DFT results

[PBEsol] SrMg2Fe2Cu2P4 (space group I4mm): calculated density = 4.93 g/cc, E_compound − E_competing phases = 72 meV per atom, Fermi-level density of states = 0.32 per eV per atom
[r2SCAN+rVV10] GeIr2O7 (space group C222_1, No. 20): E_f = -1.11 eV atom⁻¹